Calculated properties

Cu3VS4 (space group I-42m) by PET-OMAD-S (machine-learned potential) => bulk modulus 94 GPa
Cu5 Ir2 (space group R-3m) by PET-OMat-S (machine-learned potential) => bulk modulus 182 GPa
I6 Li2 Te1 (space group R-3) by rVV10 => bulk modulus 17 GPa
Cr5 In1 V6 (space group Immm) by PBEsol => bulk modulus 214 GPa